Calculated properties

A random distribution of F on the Ru sublattice of ruthenium monosilicide (Pm-3m) (6.1 per 100 lattice sites, or 12% of the Ru sites) was studied in PBEsol (remark: many defects may have changed form on relaxing), where its atomic RMSD from ideal lattice sites equals 0.27 Å and its ε_max, largest principal strain against the volume-matched perfect crystal, in any cell, ±2 pp equals 1.0 %.

Within PBEsol, a random distribution of Nb on the W sublattice of wolfram (Im-3m) (25.0 per 100 lattice sites) is found to have an atomic RMSD from ideal lattice sites of 0.03 Å and an ε_max, largest principal strain against the volume-matched perfect crystal, in any cell, ±2 pp of 0.2 %.